First-principles data

formula	system	functional	remark	result
alpha-quartz SiO2	Zn at an interstitial site (Zn_i), at the lowest point of the migration energy curve	PBEsol	not checked against measurements	relaxation volume (charge state +2, electron reservoir at the VBM) 2.8 Å3; relaxation volume at charge +2, Fermi level at the bottom of the conduction band 27.8 Å3
SiH2CH3* fragmentation step giving CH3* + SiH2* on a NiSi(111) slab with an Ni/Si mixed termination	-	RPBE//rev-vdW-DF2	not checked against measurements	reaction energy for separately adsorbed reactants and products -0.38 eV
N solute atom at the Σ9 (114) symmetric tilt grain boundary about the [1-10] axis in body-centred cubic Mo	solute concentration at the boundary of 1 atom/0.84 nm²	RPBE	only its sign in r2SCAN was checked against measurements	Rice-Wang embrittlement energy per solute atom, signed negative for embrittlers and positive for cohesion enhancers, solute not redistributed after cleavage -0.14 eV
polar dissociation of an isolated WF(NH2) molecule to W(NH2)⁺ and F⁻ by electron impact	-	r²SCAN-D4//ωB97X-D3(BJ)	not checked against measurements; a ground state's spin is unsure	thermochemical threshold at 0 K 9.31 eV
amorphous indium gallium oxide with an atomic In:Ga ratio of 3:1	In atom (bonded to 6 O at 2.07 to 2.43 Å), melt-quench model no. 2, without defects	r²SCAN with semicore states	such values missed their lab check, which had only other elements; a learned potential made the glass; the sign means little, as η is near 1	¹¹⁵In nuclear quadrupole coupling constant (C_Q) -193 MHz
gas-phase dissociative ionization e⁻ + BH2Ph → BH2 + Ph⁺ + 2 e⁻	-	ωB97M-V//ωB97X-D3(BJ)	not checked against measurements	thermochemical threshold at 0 K 13.28 eV
two-atom system of uncharged Li and K in free space	interaction energy as a fraction of the bare internuclear repulsion, lowest state identified	scalar-relativistic r²SCAN	not checked against measurements	screening function Φ(R = 0.6 Å) 0.0857; screening function Φ(R = 0.7 Å) 0.0676; screening function Φ(R = 0.8 Å) 0.0538; screening function Φ(R = 0.9 Å) 0.0422; screening function Φ(R = 1 Å) 0.0324; screening function Φ(R = 1.1 Å) 0.0245
a free-standing (101) film of 8 cation layers cut from polar orthorhombic (Pca21) ZrO2	polar axis c, with 2 H2O taken up on each face per 37 Å² cell	PBEsol on r²SCAN+rVV10 geometries	not checked against measurements; includes the effect of the field from its faces' net charge; it may have no barrier to the lower form; only metastable	surface excess energy per unit area relative to the parent crystal and gaseous H2O at 0 K, averaged over both sides 0.380 J m⁻²; E_form from bulk monoclinic P21/c and free molecular H2O at 0 K 162.3 meV per cation
gas-phase oxidative-addition pathway from Co(CH2CHCH2)(CO)2 + SiH4 to CoH(CH2CHCH2)(SiH3)(CO)2	-	ωB97X-D3(BJ)	the bond is only partly broken in the product	Δ_rS(298 K, 1 bar) -147.3 J/(mol K); ΔZPE_rxn 11.0 kJ/mol
TS(Al(C2H5)3 + SiH4 → Al(C2H5)2(SiH3) + C2H6, gas-phase silylation)	S = 0 pathway	ωB97X-D3(BJ)	-	H-C distance (forming bond) 1.52 angstrom; MBO(H···C) for the bond being formed 0.28
Cu2O(100) with 5.6 bridging OH per 100 Å² (model for the native oxide on copper)	reaction O-H* + HfCp2Cl2 → O-Hf(C5H5)2Cl* + HCl (HfCp2Cl2 = dichlorobis(cyclopentadienyl)hafnium), 1.43 nm² supercell	r²SCAN+rVV10	-	r(Hf–O) for the bond formed, product structure 1.95 angstrom
first intermediate in the aqueous cleavage of the Ti-N bond of Ti(OH)3-NH2 (a cluster model of the oxidised surface of a nitride of Ti) by HCl	3 further explicit waters, etchant at 1 mol/L, its parts already together, a path on which the metal first binds the new group; at this point: with the bond whole and a new group other than water on the metal	B3LYP-D4/C-PCM	-	Ti-N bond distance (bond to the leaving group) 1.943 angstrom; interatomic distance between Ti and Cl in the new bond 2.380 angstrom; bond angle between the newly attached and departing groups 98 degrees